wurtzite magnesia (space group P6₃mc, No. 186) by DFT (PBEsol) -> theoretical VBM–CBM gap 3.37 eV [observed: MgO (phase not stated): band gap = 7.8 eV (bulk value, approximate)]